Simulation summary

[rev-vdW-DF2] Ir(CH2CHCH2)(CO)3(a) → Ir(CO)3(a) + CH2CHCH2(a) on the iridium (211) surface (remark: it probably has a faster way to split): d(Ir–C) at the transition state for the bond being cleaved = 2.60 Å, modulus of the imaginary harmonic frequency of the transition structure on a rigid slab = 136 cm-1, Bader charge on the adsorbate in the transition state (net) = -0.41 e, ΔZPE‡ (forward) = 0.00 eV
[rev-vdW-DF2] reaction Ir(C2H4)(Cp)* → Ir(Cp)* + C2H4* on Si-terminated IrSi(011) (axes b < a < c): d(Ir–C) at the transition state for the bond being cleaved = 2.65 Å, modulus of the imaginary harmonic frequency of the transition structure on a rigid slab = 172 cm-1, Bader charge on the adsorbate in the transition state (net) = -0.46 e, ΔZPE‡ (forward) = -0.05 eV